Simulation summary

## YSiTe₃ (space group R3̄)
r2SCAN+rVV10 results
Raman scattering efficiency of the strongest peak above 50 cm⁻¹: 4047.6 10⁻⁹ per cm and steradian
Raman efficiency summed over all non-longitudinal modes above 50 cm⁻¹: 11921.5 10⁻⁹ per cm and steradian
area fraction of the strongest peak in the Raman spectrum: 34 %
maximum zone-center phonon frequency without the nonanalytic correction: 506 cm⁻¹

## LiBaIrF₆ (space group F4̄3m)
DFT (r2SCAN) results
Raman scattering efficiency of the strongest peak above 50 cm⁻¹: 43.1 10⁻⁹ per cm and steradian
Raman efficiency summed over all non-longitudinal modes above 50 cm⁻¹: 125.1 10⁻⁹ per cm and steradian
area fraction of the strongest peak in the Raman spectrum: 34 %
maximum zone-center phonon frequency without the nonanalytic correction: 581 cm⁻¹

## SbOF (space group P2₁2₁2₁)
r2SCAN+D4 results
Raman scattering efficiency of the strongest peak above 50 cm⁻¹: 548.3 10⁻⁹ per cm and steradian
Raman efficiency summed over all non-longitudinal modes above 50 cm⁻¹: 1495.5 10⁻⁹ per cm and steradian
area fraction of the strongest peak in the Raman spectrum: 37 %
maximum zone-center phonon frequency without the nonanalytic correction: 775 cm⁻¹